restructured surface of fluorine-containing amorphous Al2O3 following exchange of 5.4 oxygen atoms per nm² for 2 F apiece, reaction O(surface) + 2 HF(g) → 2 F(surface) + H2O(g), surface unit cell of 1.11 nm² / RPBE//r2SCAN+rVV10 (remark: not checked against measurements; a rebuilt layer, which a real surface needn't reach; one patch of a glass that a learned potential made) / mean differential reaction energy over the range from zero to this coverage -0.93 eV / mean reaction energy between 3.6 nm⁻² and this coverage -0.43 eV
β-Si3N4(0001) with 6.0 NH2 and 6.0 NH per nm², in which Br has replaced 2.0 NH2 per nm², reaction NH2(surface) + 1/2 Br2(g) → Br(surface) + 1/2 N2(g) + H2(g), surface unit cell of 1.50 nm² / rev-vdW-DF2//r2SCAN+rVV10 (remark: not checked against measurements) / mean differential reaction energy over the range from zero to this coverage -0.01 eV
rearranged form of bare β-Ga2O3(010), after replacing 0.7 O per nm² by S, reaction O(surface) + 1/2 S2(g) → S(surface) + 1/2 O2(g), 1.37 nm² cell / r2SCAN+rVV10 (remark: not checked against measurements) / mean differential reaction energy over the range from zero to this coverage 0.34 eV
initially bare Si0.5Ge0.5(100), with buckled dimers (p(2×2)), after adsorbing 16.3 F per nm², reaction F(g) → F(surface), 1.23 nm² cell / r2SCAN+rVV10 (remark: this method missed its lab check on metals; a rebuilt layer, which a real surface needn't reach; one random arrangement of the alloy) / mean differential reaction energy over the range from zero to this coverage -5.23 eV
N/Mo(110) with 10.7 N atoms nm⁻² adsorbed on the originally clean surface, reaction N(g) → N(surface), surface unit cell of 0.84 nm² / r2SCAN+rVV10 (remark: this method missed its lab check; a rebuilt layer, which a real surface needn't reach) / mean differential reaction energy over the range from zero to this coverage -6.42 eV
initially bare Pd(110), after adsorbing 1.2 Cl per nm², reaction 1/2 Cl2(g) → Cl(surface), 0.86 nm² cell / RPBE//r2SCAN+rVV10 (remark: r2SCAN+rVV10 missed its lab check; its electronic state is in doubt; r2SCAN+rVV10's magnetism here may be an artefact) / mean differential reaction energy over the range from zero to this coverage -1.54 eV
S/Cu(111) with 13.7 S atoms nm⁻² adsorbed on the originally clean surface, reaction S(g) → S(surface), surface unit cell of 0.66 nm² / RPBE//r2SCAN+rVV10 (remark: r2SCAN+rVV10 missed its lab check; a rebuilt layer, which a real surface needn't reach) / mean differential reaction energy over the range from zero to this coverage -3.36 eV
Br/Al(111) with 4.8 Br atoms nm⁻² adsorbed on the originally clean surface, reaction HBr(g) → Br(surface) + 1/2 H2(g), surface unit cell of 0.83 nm² / rev-vdW-DF2//r2SCAN+rVV10 (remark: r2SCAN+rVV10 missed its lab check; a rebuilt layer, which a real surface needn't reach) / mean differential reaction energy over the range from zero to this coverage -1.35 eV
fluorinated wz-ZnO(0001) (5.6 μ-F/nm²) + 5.5 adsorbed HF/nm², reaction HF(g) → HF(surface, split or whole), surface unit cell of 1.08 nm² / RPBE//r2SCAN+rVV10 (remark: not checked against measurements; a rebuilt layer, which a real surface needn't reach; the polar slab has an unscreened field) / mean differential reaction energy over the range from zero to this coverage -1.05 eV / mean reaction energy between 3.7 nm⁻² and this coverage -1.17 eV
MoS2 monolayer after replacement of 2.9 S/nm² with 2 O per S, reaction S(surface) + O2(g) → 2 O(surface) + 1/2 S2(g), surface unit cell of 1.40 nm² / rev-vdW-DF2//r2SCAN+rVV10 (remark: not checked against measurements; a rebuilt layer, which a real surface needn't reach; this coverage is unstable against its neighbours, or a lower structure was missed) / mean differential reaction energy over the range from zero to this coverage -1.10 eV
initially clean amorphous HfO2 with 5.0 O atoms per nm² each replaced by 2 F, reaction O(surface) + 2 HF(g) → 2 F(surface) + H2O(g), surface unit cell of 1.20 nm² / rev-vdW-DF2//r2SCAN+rVV10 (remark: not checked against measurements; a rebuilt layer, which a real surface needn't reach; one patch of a glass that a learned potential made) / mean differential reaction energy over the range from zero to this coverage -1.92 eV / mean reaction energy between 2.5 nm⁻² and this coverage -1.61 eV
initially bare Ge(100), with buckled dimers (p(2×2)), after adsorbing 9.4 N per nm², reaction N(g) → N(surface), 1.28 nm² cell / RPBE//r2SCAN+rVV10 (remark: r2SCAN+rVV10 missed its lab check on metals; a rebuilt layer, which a real surface needn't reach) / mean differential reaction energy over the range from zero to this coverage -4.52 eV
initially bare RuAl(110), after adsorbing 16.0 F per nm², reaction HF(g) → F(surface) + 1/2 H2(g), 1.00 nm² cell / RPBE//r2SCAN+rVV10 (remark: r2SCAN+rVV10 missed its lab check; a rebuilt layer, which a real surface needn't reach; r2SCAN+rVV10's magnetism here may be an artefact) / mean differential reaction energy over the range from zero to this coverage -1.03 eV
initially bare monoclinic ZrO2(-111), after adsorbing 0.8 HBr per nm², reaction HBr(g) → HBr(surface, split or whole), 1.33 nm² cell / r2SCAN+rVV10 (remark: not checked against measurements) / mean differential reaction energy over the range from zero to this coverage -2.25 eV
F-adsorbed Si(100) (θ = 16.9 F/nm², clean starting surface: p(2×2), buckled dimers), reaction F(g) → F(surface), surface unit cell of 1.18 nm² / RPBE//r2SCAN+rVV10 (remark: r2SCAN+rVV10 missed its lab check on metals; a rebuilt layer, which a real surface needn't reach) / mean differential reaction energy over the range from zero to this coverage -4.91 eV
NiAl (110) surface, bare before adsorption, with 4.3 × 10¹⁴ O atoms/cm² adsorbed, reaction 1/2 O2(g) → O(surface), surface unit cell of 0.92 nm² / rev-vdW-DF2//r2SCAN+rVV10 (remark: r2SCAN+rVV10 missed its lab check) / mean differential reaction energy over the range from zero to this coverage -3.52 eV / mean reaction energy between 1.1 nm⁻² and this coverage -3.63 eV
amorphous SiO2 with F (rearranged, 1.4 HF adsorbed per nm²), reaction HF(g) → HF(surface, split or whole), surface unit cell of 1.45 nm² / rev-vdW-DF2//r2SCAN+rVV10 (remark: not checked against measurements; a rebuilt layer, which a real surface needn't reach; one patch of a glass that a learned potential made) / mean differential reaction energy over the range from zero to this coverage -0.84 eV / mean reaction energy between 0.7 nm⁻² and this coverage -0.72 eV
InP (110) surface, bare before adsorption, with 4.1 × 10¹⁴ H atoms/cm² adsorbed, reaction H(g) → H(surface), surface unit cell of 1.47 nm² / rev-vdW-DF2//r2SCAN+rVV10 (remark: r2SCAN+rVV10 missed its lab check on metals) / mean differential reaction energy over the range from zero to this coverage -2.57 eV
hydroxylated anatase TiO2(001), with 4.7 terminal OH per nm², after replacing 4.7 OH per nm² by Br, reaction OH(surface) + HBr(g) → Br(surface) + H2O(g), 1.28 nm² cell / HSE06//r2SCAN+rVV10 (remark: not checked against measurements) / mean differential reaction energy over the range from zero to this coverage 0.03 eV / mean reaction energy between 3.1 nm⁻² and this coverage 0.06 eV
In2O3(111) (bixbyite phase, fluorinated, 3.4 μ-F/nm²) + 3.4 adsorbed HF/nm², reaction HF(g) → HF(surface, split or whole), surface unit cell of 1.78 nm² / r2SCAN+rVV10 (remark: not checked against measurements; a rebuilt layer, which a real surface needn't reach) / mean differential reaction energy over the range from zero to this coverage -1.41 eV / mean reaction energy between 2.3 nm⁻² and this coverage -1.39 eV
OH-terminated 4H-SiC(0001) (one OH per surface Si) with 3.1 OH/nm² replaced by F, reaction OH(surface) + HF(g) → F(surface) + H2O(g), surface unit cell of 0.98 nm² / rev-vdW-DF2//r2SCAN+rVV10 (remark: r2SCAN+rVV10 missed its lab check on metals; on the hexagonally stacked one of this polytype's two terraces; the starting surface has a lower form) / mean differential reaction energy over the range from zero to this coverage -0.20 eV / mean reaction energy between 1.0 nm⁻² and this coverage -0.24 eV
Cl/Ir(111) with 3.9 Cl atoms nm⁻² adsorbed on the originally clean surface, reaction HCl(g) → Cl(surface) + 1/2 H2(g), surface unit cell of 0.76 nm² / r2SCAN+rVV10 (remark: this method missed its lab check) / mean differential reaction energy over the range from zero to this coverage -1.03 eV
Cl/Pt(111) with 7.5 Cl atoms nm⁻² adsorbed on the originally clean surface, reaction 1/2 Cl2(g) → Cl(surface), surface unit cell of 0.80 nm² / r2SCAN+rVV10 (remark: this method missed its lab check; r2SCAN+rVV10's magnetism here may be an artefact) / mean differential reaction energy over the range from zero to this coverage -1.50 eV / mean reaction energy between 5.0 nm⁻² and this coverage -1.33 eV
initially clean (100) surface of TiN after 8.4 N per nm² have each been replaced by 3 F, reaction N(surface) + 3 HF(g) → 3 F(surface) + NH3(g), surface unit cell of 0.71 nm² / RPBE//r2SCAN+rVV10 (remark: not checked against measurements; a rebuilt layer, which a real surface needn't reach) / mean differential reaction energy over the range from zero to this coverage -2.52 eV / mean reaction energy between 5.6 nm⁻² and this coverage -1.84 eV
initially bare AlN(10-10), after adsorbing 4.3 Cl per nm², reaction 1/2 Cl2(g) → Cl(surface), 0.93 nm² cell / RPBE//r2SCAN+rVV10 (remark: not checked against measurements; a rebuilt layer, which a real surface needn't reach) / mean differential reaction energy over the range from zero to this coverage -1.62 eV / mean reaction energy between 2.2 nm⁻² and this coverage -1.84 eV
O/W(110) with 14.2 O atoms nm⁻² adsorbed on the originally clean surface, reaction H2O(g) → O(surface) + H2(g), surface unit cell of 0.85 nm² / rev-vdW-DF2//r2SCAN+rVV10 (remark: r2SCAN+rVV10 missed its lab check) / mean differential reaction energy over the range from zero to this coverage -1.64 eV